Computed values

| Compound | Symmetry | Functional | Result |
|---|---|---|---|
| KCrSe | P4/nmm | r2SCAN | theoretical density 3.80 g/cm³; energy above the convex hull of competing phases 182 meV/atom; E_coh 3.04 eV/atom |
| antifluorite diberyllium carbide | - | HSE06+D3 | magnetic moment 0.00 μB per atom |